Hg4S3Se [Cm] was studied in HSE06, where its volume equals 26.8 Å³ per atom. Within r²SCAN, YKSe2 [P-3m1] is found to have a volume of 29.5 Å³ per atom. CdBe2S2Se [C222] was studied in LDA (remark: doubtful), where its hole mass (harmonic mean over directions) equals 0.451 m_e. GeSn5C2 [P3m1] was studied in MACE-MPA-0 (machine-learned potential), where its volume equals 23.1 Å³ per atom. Within r²SCAN, Pt2Cu3 [R-3m] (remark: without LO-TO splitting) is found to have a top optical phonon of 250 cm⁻¹. ZrMnCoGe [F-43m] was studied in r²SCAN, where its mean electron mass equals 1.53 electron masses. Within r2SCAN+D3(BJ), CdHg3O4 [Pm] (-2% biaxial strain in the (010) plane) is found to have a volume of 15.1 Å³ per atom. Within SevenNet-0 (machine-learned potential), NbCu2Al [P6_3/mmc] is found to have an elastic constant C44 of 40.06 GPa, a Poisson's ratio (Hill average) of 0.388, a longitudinal speed of sound in a polycrystal of 5.372 km/s, a transverse speed of sound in a polycrystal of 2.296 km/s and an elastic Debye temperature of 316.3 K.